Q: What does MS2 give for C2N3Zr5 (space group R-3m) (remark: doubtful: it includes the strain energy of another functional's geometry)?
A: The E_form is -1.5 eV/atom.

Task: estimate the revTPSS result for cubic double perovskite strontium chromium rhenium oxide (remark: doubtful: it includes the strain energy of another functional's geometry).
Answer: E_form -2.3 eV/atom

Q: What does SevenNet-0 (machine-learned potential) give for Rb2SnF6 (rubidium hexafluorostannate) (space group P-3m1)?
A: The E_form is -2.7 eV/atom.

Q: What does LAK give for the Mn-Co-Ni compound MnCo2Ni (space group P4/mmm) (remark: doubtful: it includes the strain energy of another functional's geometry)?
A: The E_form is 0.1 eV/atom.

Task: estimate the vdW-DF-C09 result for ordered Sn0.5Ge0.25Si0.25O2 (space group C2/m).
Answer: E_form -2.0 eV/atom

Task: estimate the DFT (PBEsol) result for cobalt palladium boride (Co3PdB2) (space group Fmm2) (ferromagnetic).
Answer: E_form -0.1 eV/atom

Q: What does MACE-MPA-0 (machine-learned potential) give for CaCdCoAs2 (space group I-4m2)?
A: The E_form is -0.3 eV/atom.

Q: What does DFT-LDA give for ordered Si0.5Ge0.5 (space group R3m)?
A: The E_form is 0.0 eV/atom.

Task: estimate the DFT (PBEsol) result for Laves phase Bi2Cs (space group Fd-3m).
Answer: E_form -0.3 eV/atom

Task: estimate the rVV10 result for monoclinic GeP (space group C2/m).
Answer: E_form 0.0 eV/atom
Experiment gives GeP (C2/m) a formation enthalpy of -21 kJ/mol, or -0.11 eV/atom (298.15 K).

Q: What does revPBE+D3(BJ) give for barium zinc oxide (Ba2ZnO3) (space group C2/c) (remark: doubtful: it includes the strain energy of another functional's geometry)?
A: The E_form is -2.2 eV/atom.

Q: What does SevenNet-0 (machine-learned potential) give for barium cadmium iron hydride (BaCdFeH6) (space group F-43m)?
A: The E_form is -0.2 eV/atom.

Task: estimate the r2SCAN meta-GGA result for ordered Ge0.5Si0.5O2 (space group P2_1/c).
Answer: E_form -2.3 eV/atom

Task: estimate the DFT (PBE) result for Mg6Cu16Si7-type Ge7Nb6Ni16.
Answer: E_form -0.4 eV/atom

Q: What does PET-OMat-S (machine-learned potential) give for the Ti-Ni-Cu-Al compound Ti4NiCu3Al4 (space group Pm)?
A: The E_form is -0.4 eV/atom.

Q: What does MS2 give for LaYB4C4 (space group P4/m) (remark: doubtful: it includes the strain energy of another functional's geometry)?
A: The E_form is -0.5 eV/atom.

Task: estimate the r2SCAN meta-GGA result for stannite Cu2HgSiTe4 (space group I-42m).
Answer: E_form -0.2 eV/atom

Task: estimate the MACE-MPA-0 (machine-learned potential) result for La3AlO6 (space group Cm).
Answer: E_form -3.4 eV/atom

Task: estimate the PBE+D3(BJ) result for ordered AlAs0.25P0.75 (space group P-43m).
Answer: E_form -0.6 eV/atom

Q: What does DFT-LDA give for SnMoSe4 (space group P2/m)?
A: The E_form is -0.3 eV/atom.

Task: estimate the PET-MAD-S 1.6 (machine-learned potential) result for GeHf5N8 (space group Pm).
Answer: E_form -1.5 eV/atom

Q: What does DFT (PBE) give for lanthanum scandium oxide (La3ScO6) (space group Amm2)?
A: The E_form is -3.5 eV/atom.

Q: What does DFT (PBE) give for the V-Ir-Pt compound V7Ir3Pt18 (space group P-3m1)?
A: The E_form is -0.4 eV/atom.

Task: estimate the DFT-LDA result for tin phosphide (SnP2) (space group P2_1/m).
Answer: E_form 0.1 eV/atom

Q: What does RPBE give for ordered In0.4Ga0.4Al0.2Sb (space group R3m) (remark: doubtful: it includes the strain energy of another functional's geometry)?
A: The E_form is -0.1 eV/atom.

Task: estimate the DFT (PBE) result for ordered Ga0.5Al0.5As0.5Sb0.5 (space group R3m).
Answer: E_form -0.3 eV/atom

Q: What does r2SCAN meta-GGA give for CaCd2Mg2O6Zn (space group Cm)?
A: The E_form is -2.1 eV/atom.

Q: What does PET-OMat-S (machine-learned potential) give for ordered CdS0.25Se0.25Te0.5 (space group Pm) (remark: doubtful: it includes the strain energy of another functional's geometry)?
A: The E_form is -0.4 eV/atom.

Q: What does PET-OMAD-S (machine-learned potential) give for ordered Cd0.5Hg0.5Se (space group P-4m2)?
A: The E_form is -0.4 eV/atom.

Task: estimate the rev-vdW-DF2 result for AgInTe2 (silver indium telluride) (space group R3m).
Answer: E_form 0.0 eV/atom
When AgInTe2 (I-42d) is measured, the formation enthalpy is -123 kJ/mol.

Task: estimate the PBE+U result for lithium iron fluoride (Li2FeF5) (space group C2/c).
Answer: E_form -2.9 eV/atom

Q: What does r2SCAN meta-GGA give for KTlI2 (space group P-3m1)?
A: The E_form is -1.3 eV/atom.